Computed values

## six-coordinated surface site of ScF3(100), reaction Sc(OCH3)2* + F* + CH3OH(g) → Sc(OCH3)3* + HF(g) at a top Sc atom (originally bonded to 6 F), surface area of 1.62 nm² per cell
ωB97M-V//r²SCAN+rVV10 results
remark: not checked against measurements
ligand-uptake reaction energy: 0.53 eV